First-principles data

| crystal | space group | case | theory | remark | result |
|---|---|---|---|---|---|
| ordered Hf0.5Zr0.5O2 | No. 7 | C_O–Mg_Hf center, polar orthorhombic phase, Hf and Zr in alternate (001) planes, charge +1, spin 1/2, on the O site with 2 Hf and 1 Zr at a mean 2.11 Å, about C1 symmetry, nucleus: Zr with 7 O at 2.10 to 2.30 Å, 2.98 Å from the atom with the most spin | PBEsol on HSE06 geometries | this charge is never the stable one; the isotropic part lacks core polarization | ⁹¹Zr dipolar hyperfine term T (A∥ = a_iso + 2T) -2.26 MHz |
| beta-Si3N4 | P63/m | Al on Si's site next to Ti on Si's site, charge 0, spin 1/2, about C1 symmetry, nucleus: Si with 4 N at 1.72 to 1.77 Å, 1.77 Å from the atom with the most spin, the higher in isotropic coupling's size of 2 such | DD-PBE0 on HSE06 geometries | - | local spin population from Voronoi analysis 0.000 electrons |
| alpha-cristobalite SiO2 (101) surface carrying 4.9 × 10¹⁴ single silanols/cm² | - | band of the C-H stretch of CH3 bonded to N (2 modes per cell) at the reacting site after the step O-HfCl3* + Me2NNH2 → O-HfCl2(NHNMe2)* + HCl (earlier: HfCl4 binds at O-H and loses Cl as HCl), 1.6 nm² cell | PBEsol | not checked against measurements; the product may have lower forms | infrared intensity per cell for polarization perpendicular to the surface 1.6 km/mol |
| ZrO2:(Ge,Ce) in the polar Pca2₁ phase, on 3.12% and 3.12% of cation sites respectively | - | stress-free, one quasi-random Zr30GeCeO64 cell, uniform polarization reversal with oxygen crossing the cation planes, through Pbcm | r2SCAN+rVV10 | - | mean anion displacement relative to the cations 0.754 angstrom; effective charge per anion over the polarisation reversal path -2.03 e |
| amorphous In-Ga-Zn oxide (In:Ga:Zn = 3:2:1) | - | Ga atom (bonded to 4 O; 3.98 Å from the defect) at an O vacancy holding one H (charge +1; as H on metal; the missing O was bonded to 1 In, 1 Ga and 1 Zn; nearest metals Ga at 1.8 Å, In at 2.1 Å, Zn at 2.3 Å, Ga at 3.1 Å and In at 3.7 Å) | r2SCAN | not checked against measurements; a learned potential made the glass; without the cell's charged background, about 0.2 eV higher per unit of positive charge; with the core hole its sign may differ | Ga 1s binding energy shift in the initial-state approximation, relative to the Ga mean in the pristine film -0.46 eV; defect-induced initial-state shift in the Ga 1s binding energy of the same atom -0.08 eV |
| the gas-phase ligand exchange NbF5 + BBr3 → NbBrF4 + BBr2F | - | - | r2SCAN-D4//ωB97X-D3(BJ) | not checked against measurements | H(products) − H(reactants) at 298 K -40.5 kJ/mol |
| beta-Ga2O3 | No. 12 | Se_O, threefold (two octahedral Ga neighbors) O site, charge +2, Se relaxed off the site | HSE06 | - | d(Se–O) for the nearest O atom among the neighbours of Se and of its original site 1.83 angstrom; k_stretch(Se–O) for the O closest to Se among those adjacent to it or to its initial site 16.8 eV/Å²; d(Se–Ga) for the nearest Ga atom among the neighbours of Se and of its original site 2.35 angstrom; k_stretch(Se–Ga) for the Ga closest to Se among those adjacent to it or to its initial site 9.1 eV/Å²; distance r(Se–Ga) to the 2nd nearest of the Ga atoms adjacent to Se or to its site before relaxation 2.42 angstrom; Se–Ga stretching force constant for the 2nd nearest Ga atom among the neighbors of Se and of its initial site 6.9 eV/Å² |
| 4H-SiC | P63mc | Si on C's site next to Ti on Si's site, 4H polytype, charge +1, C3v symmetry | r2SCAN | - | interatomic distance d_Si–Si from the defect Si, averaged over 3 adjacent Si atoms 2.188 angstrom; total spin magnetic moment 1 Bohr magnetons |
| amorphous In-Ga-Zn oxide (In:Ga:Zn = 2:3:1) | - | O atom (bonded to 2 In and 1 Ga; 3.34 Å from the defect) at an O vacancy (charge 0; the missing O was bonded to 1 In and 2 Ga; nearest metals Ga at 1.6 Å, Ga at 1.6 Å, In at 2.3 Å, Ga at 3.5 Å and Ga at 3.8 Å) | r2SCAN | not checked against measurements; a learned potential made the glass; with the core hole its sign may differ | O 1s binding energy shift in the initial-state approximation, relative to the O mean in the pristine film 0.55 eV; defect-induced initial-state shift in the O 1s binding energy of the same atom 0.24 eV |
| amorphous In-Zn-O with In:Zn = 5:1 | - | H atom (neighbours In at 1.88 Å (which has 5 O), In at 1.94 Å (4 O); nearest O at 2.64 and 2.65 Å) at an O vacancy holding one H (charge +1; as H on metal; the missing O was bonded to 3 In; nearest metals In at 1.9 Å, In at 2.0 Å, In at 2.1 Å, Zn at 3.5 Å and In at 3.5 Å) | LAK on r2SCAN geometries | such values missed their lab check, which had only other elements; a learned potential made the glass | ²H NMR quadrupolar coupling parameter C_Q 0.059 MHz; EFG asymmetry parameter η 0.08 |
| reaction Zr(N(CH3)2)3(Cp)* + H* → Zr(N(CH3)2)2(Cp)* + HN(CH3)2* on Al-terminated D023-ZrAl3(110) | - | - | optB88-vdW//rev-vdW-DF2 | the same calculation in rev-vdW-DF2 missed its lab check; the saddle is only one stage's, and another may be higher; DFT didn't follow the whole path | activation barrier with respect to the separately adsorbed reactants 1.20 eV |
| isolated Co_ad on Cu(110) (biaxial tension, ε = 3%) | - | - | r2SCAN+rVV10 | not checked against measurements; the adatom is metastable, as it's lower once it enters or rearranges the surface | lowest hopping diffusion barrier 0.322 eV; Ea for hopping along the second-fastest diffusion direction 1.411 eV; exchange diffusion barrier with a surface atom 0.367 eV |
| the reaction Al(EtCp)(CH3)2* → Al(CH3)2* + (EtCp)* on Al-terminated NiAl(100) | - | - | harmonic transition-state theory on rev-vdW-DF2 | this method missed its lab check on barriers; no saddle, as the path falls straight to the products | log10 kb (s⁻¹ per site, unit coverages) at 300 °C 5.9; base-10 logarithm of the reactive sticking coefficient at 300 °C 0.0 |
| wurtzite AlN | - | Ru_Al, charge -2, spin 3/2, about C3v symmetry, nucleus: Al with 4 N at 1.87 to 1.91 Å, 5.26 Å from the atom with the most spin, mean of 6 alike | HSE06 | the isotropic part lacks core polarization | ²⁷Al Fermi contact coupling A_iso 1.61 MHz; axial part b of the aluminum-27 hyperfine interaction (A∥ = A_iso + 2b) 0.21 MHz |
| orthorhombic ordered Mg0.5Zn0.5O | No. 26 | B_i, an ordered alloy | HSE06 | - | nearest-neighbour B–O distance, charge state +3 1.39 angstrom; nearest-neighbour B–O distance, charge state +1 1.36 angstrom |
| bare Pt(111) | - | surface Pt atom (bonded to H and 9 Pt; level with the adsorbate-free surface's top heavy atom; one of 3 alike) beside the adsorbed product of the step SiHMe3 → SiMe3* + H*, coverage 0.94 per nm² | r2SCAN ΔSCF on r2SCAN+rVV10 geometries | its lab check passed, but had no case like this; the program warned about the relaxation's electronic state; the product may have lower forms | Pt 4f7/2 BE (vs. EF, one-point calibration to experiment) 70.87 eV; Pt 4f7/2 binding energy shift relative to the substrate peak -0.19 eV; Pt 4f7/2 CLS in the initial-state approximation, relative to the substrate peak -0.40 eV; screening component of the substrate-referenced platinum 4f7/2 binding-energy shift 0.21 eV |
| AlH2F(ads) → AlHF(ads) + H(ads) on Al-terminated Ni2Al3(10-11) | - | - | optB88-vdW//rev-vdW-DF2 | the same calculation in rev-vdW-DF2 missed its lab check | reaction barrier measured from the adsorbed reactant 0.40 eV; Ea,app (from the gas-phase reactant) -1.94 eV |
| rock-salt PbSe | - | In_Pb | r2SCAN+rVV10 | - | indium Bader net charge at a total defect charge of +1 1.22 e; indium Bader net charge at a total defect charge of -1 0.61 e |
| amorphous InGaZnO4 with 6.9 OH per nm² | - | band of the Al-O stretch of O bonded to Al, Ga and In (mixed with the Ga-O stretch of O bonded to Al, Ga and In; the higher in wavenumber of 2 such; one mode per cell) at the reacting site after the step O-H* + O-AlMe2* → (O)2AlMe* + CH4 (earlier: AlMe3 monomer binds at O-H and loses Me as CH4), 1.2 nm² cell | r2SCAN+rVV10 | one small patch, and a learned potential made the glass; noisy force constants; the product may have lower forms | axial component of the bond's Cartesian interatomic force constant 11.7 eV/Å²; proportion of the band due to the named motion 50 % |
| tetragonal BaTiO3 | No. 99 | (1 1 0) surface, tetragonal perovskite structure, 16.8 Å slab, relaxed in the 1×1 cell, a cut that shares one atomic plane's atoms between the two sides, with O outermost on both sides, for the outermost O atom | r2SCAN | in r2SCAN the structure is unstable, or nearly so, even before it's strained; may depend on the slab's thickness | out-of-plane displacement Δz from the bulk site (positive outward) -0.25 angstrom; magnitude of the lateral shift from the unrelaxed bulk position 0.06 angstrom; q_Bader -1.17 e; minimum O-Ti distance 1.746 angstrom |
| SiHCl3 on Ni/Si-terminated NiSi(111) with 7.8 preadsorbed Ni atoms/nm² | - | 1.16 nm² cell | RPBE//rev-vdW-DF2 | the same calculation in rev-vdW-DF2 missed its lab check on clean surfaces; an adsorbed state may be short-lived; it may split as it lands; it binds differently on the clean surface | change in adsorption energy relative to the clean surface (positive = weaker binding) -0.81 eV |
| in-plane P diffusion in the Σ5 (210)/[001] symmetric tilt GB of BCC Mo | - | - | PBEsol | the same calculation in r2SCAN missed its lab check | relative energy of substitutional P, referenced to the most stable P state there 0.00 eV; energy difference between the substitutional P–vacancy pair on Mo sites and the most stable state of P there 1.52 eV |
| SiClI3* dissociation to SiI3* + Cl* on the CoSi2(110) surface exposing both Co and Si | - | - | RPBE//rev-vdW-DF2 | a lower path, on which other bonds change too, may exist; the reactant is unbound in this method, so this means little | reaction barrier measured from the adsorbed reactant 0.48 eV |
| Cu3Al | Pmmn | interstitial O next to a vacancy of Cu, vacancy on the 4e Cu site, with the a axis shorter than b | r2SCAN | - | defect relaxation volume (192-site supercell) 4.2 Å3; minimum interatomic distance between the defect atom and Al 1.81 angstrom; offset of the O atom from the centre of the vacant lattice site 1.62 angstrom; net atomic charge of the O defect atom from Bader analysis -1.58 e |